DFT results

Task: estimate the hybrid DFT (HSE06) result for trigonal Cd₄Zn₂SeTe₅ in P3m1 (+1.5% biaxial strain in the (0001) plane).
Answer: min. optical phonon freq. at Γ (imag. as negative) 21.78 cm^-1

Q: What does hybrid DFT (HSE06) give for orthorhombic PdV₅ in Cmmm (at 4.5 GPa)?
A: The min. optical phonon freq. at Γ (imag. as negative) is 155.5 cm^-1.

Task: estimate the hybrid DFT (HSE06) result for γ′-AlNi₃ (+1% uniaxial strain along [001]).
Answer: min. optical phonon freq. at Γ (imag. as negative) 212.6 cm^-1

Q: What does DFT (r2SCAN) give for tetragonal CsCl₂ in I4/mmm?
A: The min. optical phonon freq. at Γ (imag. as negative) is 21.40 cm^-1, the average high-frequency dielectric constant is 2.966, the long-wavelength refractive index n_∞ averaged over polarisation directions is 1.722 and the double refraction (n_e − n_o) is 0.633.